Simulation summary

Task: estimate the PBE0-D3(BJ)//ωB97X-D3(BJ) result for gaseous ReMe4⁺ (triplet, cation of: tetramethylrhenium) (remark: the singlet is spin-contaminated, so the true gap is probably about twice this).
Answer: electronic energy difference (singlet minus triplet) 0.43 eV

Q: What does r2SCAN-D4//ωB97X-D3(BJ) give for gaseous TiCl(NH3)⁻ (triplet, anion of: amminechlorotitanium) (remark: the singlet is spin-contaminated, so the true gap is probably about twice this)?
A: The electronic energy difference (singlet minus triplet) is 0.54 eV.

Q: What does r2SCAN-D4//ωB97X-D3(BJ) give for gaseous MoCl5(OMe2)⁻ (triplet, anion of: pentachloro(dimethyl ether)molybdenum) (remark: the singlet is spin-contaminated, so the true gap is probably about twice this)?
A: The electronic energy difference (singlet minus triplet) is 0.38 eV.

Task: estimate the r2SCAN-D4//ωB97X-D3(BJ) result for gaseous PtOCl2 (name: dichlorooxoplatinum) (remark: the singlet is spin-contaminated, so the true gap may differ much; a ground state's spin is unsure).
Answer: electronic energy difference (singlet minus triplet) 0.09 eV

Task: estimate the B2GP-PLYP-D3(BJ)//ωB97X-D3(BJ) result for gaseous NbCl3 (name: niobium trichloride) (remark: the singlet is spin-contaminated, so the true gap may differ much).
Answer: electronic energy difference (singlet minus triplet) 0.20 eV

Q: What does ωB97M-V//ωB97X-D3(BJ) give for gaseous TiMeF2⁻ (triplet, anion of: difluoro(methyl)titanium) (remark: the singlet is spin-contaminated, so the true gap may differ much; a ground state's spin is unsure)?
A: The electronic energy difference (singlet minus triplet) is 0.05 eV.

Q: What does r2SCAN-D4//ωB97X-D3(BJ) give for gaseous MoCp2H⁺ (triplet, cation of: bis(cyclopentadienyl)hydridomolybdenum) (remark: the singlet is spin-contaminated, so the true gap is probably about twice this)?
A: The electronic energy difference (singlet minus triplet) is 0.27 eV.

Q: What does r2SCAN-D4//ωB97X-D3(BJ) give for gaseous WCl2(OH)⁺ (triplet, cation of: dichloro(hydroxo)tungsten) (remark: the singlet is spin-contaminated, so the true gap may differ much; a ground state's spin is unsure)?
A: The electronic energy difference (singlet minus triplet) is 0.04 eV.

Task: estimate the ωB97M-V//ωB97X-D3(BJ) result for gaseous MnO(OH)2⁺ (triplet, cation of: dihydroxooxomanganese) (remark: the singlet is spin-contaminated, so the true gap is probably about twice this; a ground state's spin is unsure; spin-contaminated).
Answer: electronic energy difference (singlet minus triplet) 0.38 eV

Task: estimate the B2GP-PLYP-D3(BJ)//ωB97X-D3(BJ) result for gaseous PtCl4 (name: platinum tetrachloride) (remark: the singlet is spin-contaminated, so the true gap is probably about twice this).
Answer: electronic energy difference (singlet minus triplet) 0.08 eV

Q: What does ωB97M-V//ωB97X-D3(BJ) give for gaseous Mo(NtBu)Me⁻ (triplet, anion of: (tert-butylimido)(methyl)molybdenum) (remark: the singlet is spin-contaminated, so the true gap is probably about twice this)?
A: The electronic energy difference (singlet minus triplet) is 0.41 eV.

Q: What does r2SCAN-D4//ωB97X-D3(BJ) give for gaseous ReF4⁻ (triplet, anion of: rhenium tetrafluoride) (remark: the singlet is spin-contaminated, so the true gap may differ much; a ground state's spin is unsure)?
A: The electronic energy difference (singlet minus triplet) is 0.17 eV.

Task: estimate the PBE0-D3(BJ)//ωB97X-D3(BJ) result for gaseous P(OH)2⁻ (triplet, in loosely held pieces, anion of: dihydroxophosphorus) (remark: a ground state's spin is unsure).
Answer: electronic energy difference (singlet minus triplet) 0.28 eV

Q: What does B2GP-PLYP-D3(BJ)//ωB97X-D3(BJ) give for gaseous SnMe⁻ (triplet, anion of: methyltin) (remark: the singlet is spin-contaminated, so the true gap is probably about twice this)?
A: The electronic energy difference (singlet minus triplet) is 0.22 eV.

Q: What does ωB97M-V//ωB97X-D3(BJ) give for gaseous Nb(NH2)2⁺ (triplet, cation of: diamidoniobium) (remark: the singlet is spin-contaminated, so the true gap is probably about twice this)?
A: The electronic energy difference (singlet minus triplet) is 0.25 eV.

Q: What does PBE0-D3(BJ)//ωB97X-D3(BJ) give for gaseous ZrMeF (name: fluoro(methyl)zirconium) (remark: the singlet is spin-contaminated, so the true gap may differ much; a ground state's spin is unsure)?
A: The electronic energy difference (singlet minus triplet) is 0.12 eV.

Task: estimate the r2SCAN-D4//ωB97X-D3(BJ) result for gaseous TaBr2⁻ (triplet, anion of: tantalum dibromide) (remark: the singlet is spin-contaminated, so the true gap is probably about twice this; a ground state's spin is unsure).
Answer: electronic energy difference (singlet minus triplet) -0.07 eV

Task: estimate the B2GP-PLYP-D3(BJ)//ωB97X-D3(BJ) result for gaseous W(CO)(PH3) (name: carbonyl(phosphine)tungsten) (remark: the singlet is spin-contaminated, so the true gap is probably about twice this).
Answer: electronic energy difference (singlet minus triplet) 0.26 eV

Q: What does r2SCAN-D4//ωB97X-D3(BJ) give for gaseous WF2 (name: tungsten difluoride) (remark: the singlet is spin-contaminated, so the true gap is probably about twice this; a ground state's spin is unsure)?
A: The electronic energy difference (singlet minus triplet) is -0.13 eV.

Q: What does r2SCAN-D4//ωB97X-D3(BJ) give for gaseous VCl2⁺ (triplet, cation of: vanadium dichloride) (remark: the singlet is spin-contaminated, so the true gap is probably about twice this)?
A: The electronic energy difference (singlet minus triplet) is 0.31 eV.

Q: What does ωB97M-V//ωB97X-D3(BJ) give for gaseous TaF2⁺ (triplet, cation of: tantalum difluoride) (remark: the singlet is spin-contaminated, so the true gap is probably about twice this)?
A: The electronic energy difference (singlet minus triplet) is 0.17 eV.

Q: What does B2GP-PLYP-D3(BJ)//ωB97X-D3(BJ) give for gaseous IrI2⁺ (triplet, cation of: iridium diiodide) (remark: the singlet is spin-contaminated, so the true gap is probably about twice this; a ground state's spin is unsure)?
A: The electronic energy difference (singlet minus triplet) is 0.04 eV.

Task: estimate the r2SCAN-D4//ωB97X-D3(BJ) result for gaseous NiCl⁻ (triplet, anion of: nickel monochloride) (remark: the singlet is spin-contaminated, so the true gap is probably about twice this; a ground state's spin is unsure).
Answer: electronic energy difference (singlet minus triplet) 0.28 eV

Task: estimate the B2GP-PLYP-D3(BJ)//ωB97X-D3(BJ) result for gaseous RhO⁻ (triplet, anion of: rhodium monoxide) (remark: the singlet is spin-contaminated, so the true gap is probably about twice this).
Answer: electronic energy difference (singlet minus triplet) 0.31 eV

Q: What does r2SCAN-D4//ωB97X-D3(BJ) give for gaseous MoCl3(NMe2) (name: trichloro(dimethylamido)molybdenum) (remark: the singlet is spin-contaminated, so the true gap is probably about twice this)?
A: The electronic energy difference (singlet minus triplet) is 0.32 eV.

Q: What does r2SCAN-D4//ωB97X-D3(BJ) give for gaseous Rh(PF3)⁺ (triplet, cation of: (trifluorophosphine)rhodium) (remark: the singlet is spin-contaminated, so the true gap is probably about twice this)?
A: The electronic energy difference (singlet minus triplet) is 0.29 eV.

Task: estimate the r2SCAN-D4//ωB97X-D3(BJ) result for gaseous TaCl(OMe)⁺ (triplet, cation of: chloro(methoxo)tantalum) (remark: the singlet is spin-contaminated, so the true gap is probably about twice this).
Answer: electronic energy difference (singlet minus triplet) 0.13 eV

Q: What does ωB97M-V//ωB97X-D3(BJ) give for gaseous MoCpMe (name: (cyclopentadienyl)(methyl)molybdenum) (remark: the singlet is spin-contaminated, so the true gap is probably about twice this)?
A: The electronic energy difference (singlet minus triplet) is 0.22 eV.

Task: estimate the r2SCAN-D4//ωB97X-D3(BJ) result for gaseous MoCp(NO) (name: (cyclopentadienyl)(nitrosyl)molybdenum) (remark: a ground state's spin is unsure).
Answer: electronic energy difference (singlet minus triplet) 0.18 eV and quintet-state electronic energy with respect to the triplet state 0.44 eV

Task: estimate the B2GP-PLYP-D3(BJ)//ωB97X-D3(BJ) result for gaseous SnF⁻ (triplet, anion of: tin monofluoride) (remark: the singlet is spin-contaminated, so the true gap is probably about twice this).
Answer: electronic energy difference (singlet minus triplet) 0.22 eV

Task: estimate the ωB97M-V//ωB97X-D3(BJ) result for gaseous RuMeCl2⁺ (triplet, cation of: dichloro(methyl)ruthenium) (remark: the singlet is spin-contaminated, so the true gap is probably about twice this; a ground state's spin is unsure).
Answer: electronic energy difference (singlet minus triplet) 0.31 eV

Q: What does ωB97M-V//ωB97X-D3(BJ) give for gaseous Ir(OMe)2⁻ (triplet, anion of: dimethoxoiridium) (remark: the singlet is spin-contaminated, so the true gap is probably about twice this)?
A: The electronic energy difference (singlet minus triplet) is 0.23 eV.